DFT results

LAK on r²SCAN geometries gives an In atom (bonded to 6 O; 2.79 Å from the defect) at interstitial H (charge +1; as a hydroxyl; nearest metals Zn at 2.5 Å, Ga at 2.7 Å, In at 2.8 Å, Zn at 2.9 Å and Zn at 3.0 Å) in amorphous InGaZnO4 with a low mass density of 5.53 g cm⁻³ (remark: such values missed their lab check, which had only other elements; a learned potential made the glass) a nuclear quadrupole interaction constant C_Q(¹¹⁵In) of -236 MHz.